First-principles data

Crystal & Space group & Functional & Result \\
\hline
Nb7Ni3O20 & P-1 & r²SCAN & mass per unit volume 5.67 g/cm³; energy relative to competing phases 20 meV per atom; cohesion energy 6.43 eV/atom \\
Ti5BSb3 & P63/mcm & r²SCAN & mass per unit volume 6.76 g/cm³; energy relative to competing phases 2 meV per atom; cohesion energy 4.81 eV/atom; DOS at the Fermi level 0.37 per eV per atom \\